Simulation summary

ordered In3AsSe0.5S1.5 (No. 5) was studied in PET-MAD-S 1.6 (machine-learned potential), where its K0 equals 56 GPa.

Within MACE-MPA-0 (machine-learned potential), ordered Hg0.4Mg0.6S0.6Te0.4 (No. 160) is found to have a K0 of 41 GPa.

Within PET-OMat-S (machine-learned potential), HgMg3Se4 (P-43m) is found to have a K0 of 43 GPa.

Within PBEsol, Hf3Nb3Pd2 (Immm) is found to have a K0 of 156 GPa.